* hydrolytic cleavage of the yttrium–oxygen bond of the Y2O3 model compound YCl2(H2O)-OY(OH)2(H2O) by H2O in an aqueous medium, 3 extra explicit H2O, pure water, hydrolysis reaction: ωB97M-V/C-PCM//B3LYP-D4 (remark: this method missed its lab check; the change with temperature is unreliable; the metal has fewer neighbors than in many solids, so may react far more easily than its film; the metal may hold too few waters; ωB97M-V's barriers on metals are below measured ones; forms with a further bridge, which can be much lower, were left out) log10 of the Eyring rate per bond in s⁻¹ (80 °C, in pure water) 1.8, log10 of the Eyring rate per bond in s⁻¹ (160 °C, in pure water) 3.6
* monoclinic zirconia (P21/c, #14), Ti–F complex (Ti_{Zr}–F_{i}), charge -2, spin 1/2, about C1 symmetry, nucleus: F with 3 Zr at 2.21 to 2.38 Å and 5 O at 2.30 to 2.53 Å, part of the defect, 3.26 Å from the atom with the most spin: HSE06 (remark: in a test radical the isotropic part was over 25% off the all-electron value) isotropic ¹⁹F hyperfine coupling a -0.37 MHz, axial ¹⁹F hyperfine coupling b (A∥ = a + 2b) 3.10 MHz